{"formula": "a-InGaZnO4 cooled at a rate of 270 × 10¹² K/s", "case": "O atom (bonded to 1 In, 2 Ga and 1 Zn; 2.78 Å from the defect) at an O vacancy holding one H (charge +1; as H on metal; the missing O was bonded to 2 In and 1 Ga; nearest metals Ga at 1.9 Å, In at 2.1 Å, In at 2.5 Å, Ga at 3.5 Å and In at 3.5 Å)", "xc": "r2SCAN", "remark": "such values missed their lab check; a learned potential made the glass", "¹⁷O quadrupolar coupling constant C_Q [MHz]": 3.09, "asymmetry parameter of the nuclear quadrupole interaction": 0.61}